At the r2SCAN level, a (11-1)-oriented surface of baddeleyite-type tantalum oxide nitride shows an E<sub>surf</sub> of 1.44 J m⁻².
According to r²SCAN+rVV10, the (10-10) surface of In2Te in P-3m1 has an E<sub>surf</sub> of 0.40 J m⁻².
At the r2SCAN level, a (331)-oriented surface of pyrochlore lutetium dititanate in Fd-3m, #227 shows an E<sub>surf</sub> of 1.29 J m⁻².
At the r2SCAN level, a (110)-oriented surface of Gd<sub>3</sub>FeO<sub>6</sub> in Cmc2<sub>1</sub>, #36 shows an E<sub>surf</sub> of 1.04 J m⁻².
According to r2SCAN, a (11-1)-oriented surface of double perovskite Sr<sub>2</sub>YSbO<sub>6</sub> has an E<sub>surf</sub> of 1.24 J m⁻².
At the r2SCAN level, the (010) surface of Ga3O3N in Imm2 shows an E<sub>surf</sub> of 1.62 J m⁻².
According to PBEsol, the (112) surface of Ti2Ge3Si in Pmma has an E<sub>surf</sub> of 1.46 J m⁻².
At the r2SCAN level, a (110)-oriented surface of Sc<sub>2</sub>PdAg in P4/mmm, #123 shows an E<sub>surf</sub> of 1.24 J m⁻².
According to r2SCAN, a (112)-oriented surface of GdZn<sub>3</sub> in Pnma, #62 has an E<sub>surf</sub> of 1.19 J m⁻².
At the r²SCAN+rVV10 level, the (301) surface of KWN2 in I-42d shows an E<sub>surf</sub> of 0.69 J m⁻².
According to r2SCAN, a (310)-oriented surface of Sm<sub>3</sub>GaS<sub>6</sub> in Pnnm, #58 (remark: may be polar) has an E<sub>surf</sub> of 0.84 J m⁻².
According to r²SCAN+rVV10, a (001)-oriented surface of Sb<sub>7</sub>(AsF<sub>6</sub>)F<sub>34</sub> in P-1, #2 has an E<sub>surf</sub> of 0.14 J m⁻².
At the r2SCAN level, a (01-12)-oriented surface of NiMo<sub>17</sub>N<sub>36</sub> in R3m, #160 shows an E<sub>surf</sub> of 2.47 J m⁻².
According to r2SCAN, a (111)-oriented surface of Fe<sub>2</sub>CoSn in F-43m, #216 has an E<sub>surf</sub> of 1.72 J m⁻².
According to r2SCAN, the (11-20) surface of Cu4Zn3Ga2 in R-3m has an E<sub>surf</sub> of 1.21 J m⁻².
At the r²SCAN+rVV10 level, the (11-1) surface of Cu2Ga2TeSe3 in C2 shows an E<sub>surf</sub> of 0.53 J m⁻².
At the PBEsol level, a (111)-oriented surface of Al<sub>5</sub>Ge in Cmmm, #65 shows an E<sub>surf</sub> of 0.96 J m⁻².
According to r²SCAN+D4, the (001) surface of ScSbS3 in P21/m has an E<sub>surf</sub> of 0.12 J m⁻².
According to r2SCAN, a (100)-oriented surface of Sm<sub>3</sub>Ni<sub>6</sub>Ga<sub>2</sub> in Im-3m, #229 (no spin) has an E<sub>surf</sub> of 1.49 J m⁻².
According to r2SCAN, a (110)-oriented surface of La<sub>3</sub>Al<sub>5</sub>O<sub>12</sub> garnet (remark: may be polar) has an E<sub>surf</sub> of 1.80 J m⁻².
According to PBEsol, a (310)-oriented surface of Hf<sub>4</sub>ZrN<sub>5</sub> in I4/m, #87 has an E<sub>surf</sub> of 1.67 J m⁻².
At the r2SCAN level, a (111)-oriented surface of polonium(IV) oxide in Pbca, #61 (remark: may be polar) shows an E<sub>surf</sub> of 0.79 J m⁻².
According to r2SCAN, a (211)-oriented surface of ZnAl<sub>3</sub> in Pm-3m, #221 has an E<sub>surf</sub> of 0.96 J m⁻².
At the r2SCAN level, a (102)-oriented surface of PrNiBi<sub>2</sub> in P4/nmm, #129 (no spin) shows an E<sub>surf</sub> of 0.75 J m⁻².